First-principles data

At the B3LYP level, perovskite samarium chromite (remark: 4f levels left out) shows a computed smallest valence-to-conduction band separation at the same k-point of 4.54 eV.
At the PBEsol-1/2 level, rutile magnesium fluoride (single point on the r2SCAN geometry) shows a computed smallest valence-to-conduction band separation at the same k-point of 10.75 eV. Experiment gives it a band gap of 12.0 eV.
According to optB86b-vdW, B1 lithium hydride has a computed smallest valence-to-conduction band separation at the same k-point of 3.15 eV.
At the HSE06 hybrid DFT level, orthorhombic praseodymium scandate (single point on the r2SCAN geometry) (remark: 4f levels left out) shows a computed smallest valence-to-conduction band separation at the same k-point of 6.09 eV. In experiments on it, the band gap is 4.74 eV.